First-principles data

- c-BN, Cr_B, charge -1, spin 2, about Cs symmetry, nucleus: B with 4 N at 1.49 to 1.59 Å, 2.6 Å from the atom with the most spin, mean of 4 alike: r²SCAN on HSE06 geometries (remark: in a test radical the isotropic part was over 25% off the all-electron value) isotropic ¹¹B hyperfine coupling a 3.09 MHz, axial ¹¹B hyperfine coupling b (A∥ = a + 2b) 1.20 MHz